Relaxed structures from a DFT study of the reaction N-H* + AlMe3 → N-AlMe2* + CH4 (first ligand exchange) on aminated monoclinic HfO2(001), with 3.8 bridging NH2 and 3.8 bridging OH per nm²

They can include metastable forms, forms that only their symmetry keeps from distorting, and reference structures, such as a clean host or a free molecule. Many lattices were held, and may come from another functional. Learned potentials proposed many of the starting structures, and made any amorphous part.

A slab (1 Al, 2 C, 29 H, 32 Hf, 8 N and 64 O atoms), relaxed in r2SCAN+rVV10 with the first 40 atoms held:
136
Lattice="10.179 0 0 0 10.3684 0 0 0 27.5" pbc="T T F"
H 9.373 1.047 6
H 4.284 1.05 6.001
H 4.287 6.232 6
H 9.374 6.232 6.001
H 3.098 2.048 6.49
H 8.188 2.046 6.488
H 3.101 7.231 6.486
H 8.187 7.23 6.488
N 3.767 1.36 6.815
N 8.857 1.359 6.814
N 3.769 6.543 6.813
N 8.856 6.543 6.815
O 4.429 3.962 7.258
O 9.518 3.962 7.258
O 4.428 9.146 7.258
O 9.518 9.146 7.258
H 0.518 0.019 7.366
H 5.608 0.019 7.365
H 0.519 5.203 7.365
H 5.607 5.203 7.37
O 1.145 0.739 7.639
O 6.234 0.739 7.64
O 1.146 5.925 7.638
O 6.234 5.923 7.642
Hf 2.993 4.974 8.156
Hf 8.082 4.974 8.157
Hf 2.992 10.159 8.157
Hf 8.082 10.158 8.157
Hf 5.071 2.413 8.383
Hf 10.161 2.412 8.382
Hf 5.071 7.597 8.383
Hf 10.16 7.596 8.383
O 1.775 3.385 8.637
O 6.864 3.384 8.637
O 1.775 8.568 8.637
O 6.864 8.569 8.637
O 3.574 1.24 9.471
O 8.664 1.239 9.47
O 3.574 6.424 9.47
O 8.663 6.423 9.471
O 4.038 3.898 9.769
O 9.125 3.898 9.773
O 4.038 9.082 9.766
O 9.13 9.082 9.76
O 0.779 1.697 10.322
O 5.869 1.695 10.322
O 0.776 6.877 10.329
O 5.87 6.876 10.323
Hf 2.464 7.961 10.647
Hf 7.556 7.962 10.648
Hf 2.465 2.777 10.65
Hf 7.553 2.778 10.653
Hf 4.692 0.225 11.102
Hf 9.788 0.221 11.1
Hf 4.698 5.407 11.106
Hf 9.782 5.405 11.112
O 6.411 9.493 11.348
O 1.32 4.305 11.36
O 6.412 4.303 11.368
O 1.325 9.495 11.351
O 3.122 1.335 12.044
O 8.216 1.333 12.046
O 3.128 6.518 12.042
O 8.211 6.518 12.057
O 3.624 3.84 12.32
O 8.709 3.835 12.334
O 3.619 9.024 12.312
O 8.716 9.018 12.293
O 0.331 0.86 13.008
O 5.426 0.878 12.998
O 0.328 6.04 13.014
O 5.432 6.056 13.004
Hf 7.156 10.157 13.233
Hf 2.051 4.943 13.258
Hf 7.147 4.95 13.268
Hf 2.055 10.136 13.255
Hf 4.286 2.405 13.717
Hf 9.374 2.391 13.732
Hf 4.268 7.578 13.7
Hf 9.372 7.589 13.707
O 0.897 3.448 14.017
O 5.986 3.471 14.033
O 0.901 8.629 13.998
O 5.966 8.666 13.996
O 2.708 1.275 14.603
O 7.779 1.289 14.618
O 2.7 6.458 14.595
O 7.785 6.462 14.645
O 8.27 9.158 14.814
O 3.183 3.939 14.886
O 8.288 3.957 14.912
O 3.187 9.124 14.88
O 4.956 1.824 15.739
O 4.959 6.995 15.714
O 10.036 7.011 15.737
O 10.038 1.816 15.751
Hf 6.751 7.995 15.881
Hf 1.672 2.749 15.969
Hf 6.764 2.757 15.986
Hf 1.681 7.949 15.962
Hf 3.752 0.214 16.215
Hf 8.796 0.198 16.249
Hf 3.741 5.397 16.212
Hf 8.848 5.392 16.244
O 0.515 4.466 16.634
O 0.537 9.656 16.624
O 5.598 4.446 16.687
O 5.624 9.633 16.661
H 1.151 0.005 16.942
H 1.138 5.183 16.948
H 6.195 5.156 17.031
O 2.318 1.225 17.125
O 2.299 6.408 17.11
H 6.242 10.293 17.074
O 7.394 1.247 17.154
O 7.345 6.432 17.204
H 9.019 8.392 17.153
N 8.145 8.875 17.418
N 2.95 3.829 17.54
N 2.977 9.002 17.531
N 8.064 3.843 17.566
H 3.608 3.135 17.879
H 8.727 3.14 17.876
H 3.642 8.308 17.858
H 2.453 9.299 18.348
H 7.539 4.114 18.391
H 2.43 4.151 18.35
H 0.138 6.612 18.664
Al 7.804 7.502 18.673
H 5.401 8.183 19.322
C 9.476 6.701 19.368
H 9.323 5.702 19.798
C 6.25 7.725 19.846
H 9.867 7.322 20.185
H 5.894 6.78 20.273
H 6.474 8.384 20.693

A slab (1 Al, 2 C, 29 H, 32 Hf, 8 N and 64 O atoms), relaxed in r2SCAN+rVV10 with the first 40 atoms held:
136
Lattice="10.179 0 0 0 10.3684 0 0 0 27.5" pbc="T T F"
H 9.373 1.047 6
H 4.284 1.05 6.001
H 4.287 6.232 6
H 9.374 6.232 6.001
H 3.098 2.048 6.49
H 8.188 2.046 6.488
H 3.101 7.231 6.486
H 8.187 7.23 6.488
N 3.767 1.36 6.815
N 8.857 1.359 6.814
N 3.769 6.543 6.813
N 8.856 6.543 6.815
O 4.429 3.962 7.258
O 9.518 3.962 7.258
O 4.428 9.146 7.258
O 9.518 9.146 7.258
H 0.518 0.019 7.366
H 5.608 0.019 7.365
H 0.519 5.203 7.365
H 5.607 5.203 7.37
O 1.145 0.739 7.639
O 6.234 0.739 7.64
O 1.146 5.925 7.638
O 6.234 5.923 7.642
Hf 2.993 4.974 8.156
Hf 8.082 4.974 8.157
Hf 2.992 10.159 8.157
Hf 8.082 10.158 8.157
Hf 5.071 2.413 8.383
Hf 10.161 2.412 8.382
Hf 5.071 7.597 8.383
Hf 10.16 7.596 8.383
O 1.775 3.385 8.637
O 6.864 3.384 8.637
O 1.775 8.568 8.637
O 6.864 8.569 8.637
O 3.574 1.24 9.471
O 8.664 1.239 9.47
O 3.574 6.424 9.47
O 8.663 6.423 9.471
O 4.038 3.898 9.769
O 9.125 3.898 9.773
O 4.037 9.082 9.766
O 9.13 9.082 9.761
O 0.779 1.696 10.322
O 5.869 1.695 10.322
O 0.777 6.877 10.329
O 5.87 6.876 10.323
Hf 2.464 7.962 10.647
Hf 7.556 7.962 10.648
Hf 2.465 2.777 10.651
Hf 7.553 2.778 10.653
Hf 4.692 0.225 11.103
Hf 9.788 0.221 11.1
Hf 4.698 5.407 11.106
Hf 9.782 5.405 11.112
O 6.411 9.494 11.348
O 1.319 4.304 11.361
O 6.412 4.303 11.367
O 1.324 9.494 11.352
O 3.122 1.335 12.044
O 8.216 1.333 12.046
O 3.127 6.518 12.043
O 8.211 6.518 12.056
O 3.623 3.84 12.321
O 8.708 3.834 12.334
O 3.618 9.025 12.312
O 8.716 9.019 12.294
O 0.332 0.861 13.008
O 5.426 0.878 12.999
O 0.329 6.041 13.015
O 5.432 6.056 13.003
Hf 7.155 10.156 13.233
Hf 2.051 4.942 13.26
Hf 7.147 4.95 13.266
Hf 2.056 10.136 13.255
Hf 4.285 2.405 13.718
Hf 9.373 2.389 13.733
Hf 4.267 7.577 13.7
Hf 9.374 7.591 13.707
O 0.894 3.45 14.019
O 5.985 3.472 14.033
O 0.9 8.632 14.003
O 5.966 8.665 13.995
O 2.707 1.276 14.603
O 7.778 1.287 14.619
O 2.699 6.458 14.598
O 7.787 6.461 14.64
O 8.269 9.156 14.816
O 3.181 3.939 14.887
O 8.286 3.954 14.909
O 3.187 9.123 14.881
O 4.954 1.825 15.74
O 4.96 6.992 15.712
O 10.037 7.011 15.74
O 10.036 1.814 15.751
Hf 6.752 7.993 15.877
Hf 1.67 2.749 15.971
Hf 6.763 2.758 15.987
Hf 1.682 7.951 15.967
Hf 3.751 0.215 16.215
Hf 3.74 5.397 16.213
Hf 8.852 5.389 16.237
Hf 8.792 0.196 16.253
O 0.518 4.468 16.64
O 0.53 9.653 16.635
O 5.599 4.446 16.689
O 5.62 9.631 16.658
H 1.145 0.003 16.948
H 1.141 5.185 16.952
H 6.198 5.156 17.028
O 2.315 1.226 17.125
O 2.299 6.409 17.114
H 6.238 10.288 17.074
O 7.391 1.249 17.156
O 7.358 6.427 17.196
H 9.005 8.392 17.183
N 8.127 8.878 17.424
N 2.952 3.827 17.541
N 2.977 9.006 17.533
N 8.069 3.844 17.565
H 3.611 3.134 17.877
H 8.73 3.139 17.874
H 3.654 8.327 17.868
H 2.453 9.308 18.349
H 2.433 4.148 18.353
H 7.544 4.118 18.389
Al 7.746 7.509 18.676
H 0.078 6.682 18.764
H 5.219 7.309 19.176
C 9.399 6.754 19.451
C 6.095 7.674 19.732
H 9.255 5.752 19.875
H 5.874 8.711 20.006
H 9.755 7.383 20.277
H 6.123 7.099 20.665

A slab (1 Al, 2 C, 29 H, 32 Hf, 8 N and 64 O atoms), relaxed in r2SCAN+rVV10 with the first 40 atoms held:
136
Lattice="10.179 0 0 0 10.3684 0 0 0 27.5" pbc="T T F"
H 4.284 1.05 6.001
H 9.374 1.047 6
H 4.287 6.232 6
H 9.374 6.232 6.001
H 3.098 2.048 6.49
H 8.188 2.046 6.488
H 3.101 7.232 6.486
H 8.187 7.23 6.488
N 3.767 1.36 6.815
N 8.857 1.359 6.814
N 3.769 6.544 6.813
N 8.856 6.543 6.814
O 4.429 3.962 7.258
O 9.518 3.962 7.258
O 4.428 9.146 7.258
O 9.518 9.146 7.258
H 0.518 0.019 7.366
H 5.608 0.019 7.366
H 0.519 5.203 7.366
H 5.607 5.203 7.37
O 1.145 0.739 7.639
O 6.234 0.739 7.64
O 1.146 5.924 7.638
O 6.234 5.924 7.642
Hf 2.993 4.974 8.156
Hf 8.082 4.974 8.157
Hf 2.992 10.158 8.157
Hf 8.082 10.158 8.157
Hf 5.071 2.412 8.382
Hf 10.161 2.412 8.382
Hf 5.071 7.597 8.382
Hf 10.16 7.596 8.382
O 1.775 3.385 8.637
O 6.864 3.384 8.637
O 1.775 8.568 8.637
O 6.864 8.569 8.637
O 3.574 1.24 9.471
O 8.664 1.239 9.47
O 3.574 6.424 9.47
O 8.663 6.423 9.471
O 4.038 3.898 9.768
O 9.127 3.896 9.768
O 4.038 9.083 9.767
O 9.129 9.083 9.765
O 0.777 1.695 10.326
O 5.866 1.697 10.326
O 0.779 6.878 10.324
O 5.867 6.881 10.328
Hf 2.464 2.776 10.649
Hf 7.555 7.963 10.649
Hf 7.553 2.777 10.652
Hf 2.466 7.96 10.65
Hf 4.692 0.223 11.105
Hf 9.782 0.222 11.107
Hf 4.695 5.407 11.106
Hf 9.787 5.403 11.104
O 6.413 9.5 11.349
O 1.323 4.302 11.36
O 6.411 4.303 11.363
O 1.323 9.493 11.354
O 3.123 1.335 12.045
O 3.128 6.518 12.042
O 8.215 6.514 12.043
O 8.212 1.337 12.052
O 3.623 3.837 12.319
O 8.712 3.839 12.322
O 3.627 9.023 12.313
O 8.711 9.021 12.305
O 0.326 0.862 13.018
O 5.418 0.865 13.016
O 0.34 6.044 12.999
O 5.42 6.038 13.011
Hf 7.142 10.136 13.248
Hf 2.06 4.952 13.256
Hf 7.148 4.957 13.258
Hf 2.055 10.131 13.251
Hf 4.273 2.404 13.716
Hf 9.367 2.404 13.723
Hf 4.301 7.592 13.715
Hf 9.375 7.576 13.699
O 0.882 3.472 14.027
O 5.979 3.463 14.03
O 0.896 8.636 13.998
O 6.019 8.617 13.986
O 2.69 1.286 14.602
O 7.78 1.272 14.634
O 2.718 6.464 14.599
O 7.802 6.46 14.609
O 3.18 3.946 14.884
O 8.266 3.946 14.886
O 3.181 9.131 14.869
O 8.297 9.12 14.853
O 10.023 1.839 15.749
O 4.972 7.014 15.744
O 10.06 6.998 15.718
O 4.939 1.846 15.757
Hf 1.656 2.783 15.982
Hf 6.754 2.783 15.954
Hf 1.691 7.931 15.953
Hf 6.791 7.97 15.991
Hf 3.703 0.237 16.204
Hf 8.884 0.156 16.177
Hf 3.759 5.407 16.21
Hf 8.839 5.412 16.219
O 5.561 9.654 16.496
O 0.548 9.646 16.615
O 0.517 4.469 16.694
O 5.637 4.476 16.66
H 6.161 0.025 16.752
H 1.15 0.006 16.951
H 1.149 5.187 16.982
H 6.25 5.194 16.975
O 2.259 1.241 17.13
O 2.315 6.405 17.12
O 7.433 6.443 17.149
O 7.346 1.194 17.159
N 2.993 3.829 17.535
N 8.06 3.798 17.524
N 2.969 9.012 17.519
N 7.976 9.136 17.555
H 3.65 3.122 17.847
H 8.758 3.131 17.843
H 3.663 8.341 17.833
H 8.583 8.427 17.959
H 2.465 9.309 18.349
H 2.485 4.13 18.361
H 7.554 4.098 18.352
Al 7.457 0.177 18.719
H 9.927 1.061 19.01
H 4.968 0.779 19.129
C 5.71 0.132 19.623
H 5.275 9.495 19.64
C 9.053 0.879 19.658
H 8.846 1.832 20.161
H 9.411 0.195 20.437
H 5.76 0.476 20.662

A slab (1 Al, 2 C, 29 H, 32 Hf, 8 N and 64 O atoms), relaxed in r2SCAN+rVV10 with the first 40 atoms held:
136
Lattice="10.179 0 0 0 10.3684 0 0 0 27.5" pbc="T T F"
H 4.284 1.05 6.001
H 9.374 1.047 6
H 4.287 6.232 6
H 9.374 6.232 6.001
H 3.098 2.048 6.49
H 8.188 2.046 6.488
H 3.101 7.232 6.486
H 8.187 7.23 6.488
N 3.767 1.36 6.815
N 8.857 1.359 6.814
N 3.769 6.544 6.813
N 8.856 6.543 6.815
O 4.429 3.962 7.258
O 9.518 3.962 7.258
O 4.428 9.146 7.258
O 9.518 9.146 7.258
H 0.518 0.019 7.366
H 5.608 0.019 7.366
H 0.519 5.203 7.366
H 5.607 5.203 7.37
O 1.145 0.739 7.639
O 6.235 0.739 7.64
O 1.146 5.925 7.638
O 6.234 5.924 7.642
Hf 2.993 4.974 8.156
Hf 8.082 4.974 8.157
Hf 2.992 10.159 8.157
Hf 8.083 10.158 8.157
Hf 5.071 2.413 8.383
Hf 10.161 2.412 8.382
Hf 5.071 7.597 8.383
Hf 10.16 7.597 8.383
O 1.775 3.385 8.637
O 6.864 3.384 8.637
O 1.775 8.568 8.637
O 6.864 8.569 8.637
O 3.574 1.24 9.471
O 8.664 1.239 9.471
O 3.574 6.424 9.47
O 8.663 6.423 9.471
O 4.039 3.898 9.768
O 9.126 3.897 9.771
O 4.038 9.083 9.767
O 9.128 9.081 9.766
O 0.78 1.694 10.322
O 5.867 1.698 10.325
O 0.777 6.877 10.325
O 5.868 6.881 10.326
Hf 2.465 2.777 10.65
Hf 2.464 7.96 10.646
Hf 7.553 2.78 10.654
Hf 7.554 7.963 10.651
Hf 4.693 0.225 11.104
Hf 9.785 0.223 11.103
Hf 4.698 5.407 11.106
Hf 9.783 5.405 11.109
O 1.32 4.304 11.357
O 6.413 4.307 11.365
O 1.321 9.49 11.353
O 6.411 9.495 11.353
O 3.125 1.335 12.043
O 8.213 1.334 12.046
O 3.128 6.519 12.04
O 8.212 6.519 12.056
O 3.625 3.84 12.316
O 8.709 3.837 12.33
O 3.621 9.024 12.312
O 8.711 9.023 12.313
O 0.332 0.864 13.004
O 5.424 0.871 13.006
O 0.333 6.045 13.005
O 5.426 6.051 13.01
Hf 7.152 10.152 13.246
Hf 2.054 4.946 13.255
Hf 7.149 4.954 13.269
Hf 2.052 10.134 13.25
Hf 4.286 2.408 13.715
Hf 9.37 2.39 13.729
Hf 4.275 7.585 13.702
Hf 9.37 7.579 13.712
O 0.889 3.458 14.015
O 5.991 3.465 14.024
O 0.887 8.646 14.008
O 5.982 8.655 14.002
O 2.696 1.283 14.597
O 7.786 1.273 14.616
O 2.709 6.463 14.59
O 7.782 6.459 14.644
O 3.181 3.942 14.876
O 8.292 3.951 14.905
O 3.176 9.126 14.875
O 8.277 9.13 14.869
O 4.941 1.846 15.742
O 10.034 1.81 15.746
O 4.965 7.011 15.732
O 10.051 6.994 15.706
Hf 6.741 8.013 15.923
Hf 1.664 2.756 15.963
Hf 6.771 2.759 15.976
Hf 1.673 7.952 15.964
Hf 3.717 0.234 16.202
Hf 3.75 5.399 16.2
Hf 8.871 5.394 16.23
Hf 8.824 0.166 16.254
O 0.529 4.462 16.638
O 5.576 9.686 16.587
O 5.616 4.46 16.676
O 0.527 9.642 16.66
H 6.196 0.03 16.904
H 1.151 5.176 16.955
H 6.21 5.158 17.033
H 1.141 10.367 16.967
O 2.285 1.235 17.132
O 7.393 1.247 17.135
O 2.319 6.412 17.102
O 7.408 6.463 17.19
N 2.968 3.831 17.528
N 2.976 9.012 17.527
N 8.068 3.842 17.553
N 7.967 8.999 17.55
H 3.653 8.324 17.84
H 3.628 3.133 17.857
H 8.738 3.143 17.859
H 7.41 9.602 18.157
H 2.454 4.146 18.345
H 7.55 4.112 18.384
H 2.454 9.295 18.35
H 0.484 6.633 18.471
Al 8.066 7.447 18.609
C 9.795 6.644 19.136
H 9.68 5.626 19.532
H 5.727 7.813 19.672
H 10.118 7.252 19.995
C 6.719 7.521 20.044
H 6.591 6.561 20.56
H 6.979 8.25 20.822

A slab (1 Al, 2 C, 29 H, 32 Hf, 8 N and 64 O atoms), relaxed in r2SCAN+rVV10 with the first 40 atoms held:
136
Lattice="10.179 0 0 0 10.3684 0 0 0 27.5" pbc="T T F"
H 9.373 1.047 6
H 4.284 1.05 6.001
H 4.287 6.232 6
H 9.374 6.232 6.001
H 3.098 2.048 6.49
H 8.188 2.046 6.488
H 3.101 7.231 6.486
H 8.187 7.23 6.488
N 3.767 1.36 6.815
N 8.857 1.359 6.814
N 3.769 6.543 6.813
N 8.856 6.543 6.815
O 4.429 3.962 7.258
O 9.518 3.962 7.258
O 4.428 9.146 7.258
O 9.518 9.146 7.258
H 0.518 0.019 7.366
H 5.608 0.019 7.365
H 0.519 5.203 7.365
H 5.607 5.203 7.37
O 1.145 0.739 7.639
O 6.234 0.739 7.64
O 1.146 5.925 7.638
O 6.234 5.923 7.642
Hf 2.993 4.974 8.156
Hf 8.082 4.974 8.157
Hf 2.992 10.159 8.157
Hf 8.082 10.158 8.157
Hf 5.071 2.413 8.383
Hf 10.161 2.412 8.382
Hf 5.071 7.597 8.383
Hf 10.16 7.596 8.383
O 1.775 3.385 8.637
O 6.864 3.384 8.637
O 1.775 8.568 8.637
O 6.864 8.569 8.637
O 3.574 1.24 9.471
O 8.664 1.239 9.47
O 3.574 6.424 9.47
O 8.663 6.423 9.471
O 4.038 3.898 9.768
O 9.127 3.896 9.768
O 4.038 9.083 9.767
O 9.129 9.083 9.765
O 0.777 1.696 10.327
O 5.867 1.697 10.326
O 0.779 6.878 10.324
O 5.868 6.88 10.327
Hf 2.464 2.776 10.649
Hf 7.555 7.963 10.649
Hf 7.553 2.778 10.652
Hf 2.466 7.96 10.65
Hf 4.693 0.223 11.106
Hf 9.782 0.223 11.107
Hf 4.695 5.407 11.106
Hf 9.787 5.403 11.103
O 1.324 4.303 11.359
O 6.41 4.303 11.363
O 1.323 9.495 11.352
O 6.413 9.498 11.352
O 3.124 1.335 12.045
O 3.129 6.518 12.042
O 8.215 6.515 12.043
O 8.212 1.337 12.053
O 3.623 3.837 12.318
O 8.712 3.839 12.321
O 3.627 9.023 12.314
O 8.711 9.021 12.306
O 0.326 0.862 13.018
O 5.42 0.866 13.016
O 0.339 6.044 12.999
O 5.422 6.04 13.01
Hf 2.06 4.953 13.255
Hf 7.148 4.957 13.259
Hf 2.054 10.131 13.25
Hf 7.143 10.136 13.25
Hf 4.273 2.404 13.714
Hf 9.367 2.404 13.722
Hf 4.302 7.593 13.716
Hf 9.374 7.576 13.699
O 0.883 3.471 14.025
O 5.978 3.464 14.03
O 0.898 8.633 13.995
O 6.017 8.622 13.994
O 2.689 1.286 14.599
O 7.78 1.273 14.636
O 2.719 6.464 14.598
O 7.801 6.46 14.61
O 3.18 3.946 14.883
O 8.265 3.946 14.885
O 3.181 9.13 14.869
O 8.299 9.121 14.857
O 10.023 1.84 15.748
O 4.972 7.014 15.745
O 10.061 6.996 15.717
O 4.937 1.845 15.755
Hf 1.691 7.929 15.95
Hf 1.657 2.783 15.98
Hf 6.752 2.782 15.953
Hf 6.789 7.973 15.997
Hf 3.702 0.237 16.201
Hf 8.885 0.16 16.18
Hf 3.759 5.406 16.21
Hf 8.838 5.411 16.219
O 5.556 9.653 16.513
O 0.549 9.644 16.607
O 0.517 4.468 16.692
O 5.637 4.475 16.661
H 6.16 0.019 16.777
H 1.15 0.003 16.947
H 1.148 5.187 16.981
H 6.25 5.194 16.976
O 2.26 1.24 17.127
O 2.315 6.405 17.12
O 7.434 6.444 17.15
O 7.334 1.191 17.158
N 2.993 3.828 17.535
N 8.061 3.795 17.522
N 2.967 9.013 17.522
N 7.974 9.136 17.56
H 3.649 3.119 17.847
H 8.761 3.13 17.838
H 3.652 8.335 17.841
H 8.585 8.425 17.955
H 2.449 9.306 18.345
H 2.483 4.128 18.36
H 7.557 4.092 18.352
Al 7.527 0.2 18.725
H 10.02 1.123 18.795
H 5.027 10.131 19.274
C 9.214 0.888 19.512
C 5.876 0.235 19.781
H 5.58 1.266 20.018
H 9.054 1.81 20.088
H 9.662 0.166 20.208
H 5.984 10.092 20.745
